Calculated properties

## α-cristobalite SiO2(101) with 4.9 single silanols per nm², O atom (in C7H12HfNO; bonded to H and Hf; accepting an H bond from O, donating an H bond to O) of the adsorbed product of the step O-Hf(C5H5)(NMe2)2* + H2O → O-Hf(C5H5)(NMe2)(OH)* + HNMe2 (earlier: HfCp(NMe2)3 binds at O-H and loses NMe2 as HNMe2), coverage 0.61 per nm²
r2SCAN+rVV10 results
remark: the product may have lower forms
d(O–H): 0.97 Å
d(O–Hf): 1.95 Å
H···acceptor distance of the hydrogen bond accepted from O: 1.70 Å
H···acceptor distance of the hydrogen bond donated to O: 2.03 Å
vertical offset Δz from the highest non-H atom of the pre-adsorption surface: 1.2 Å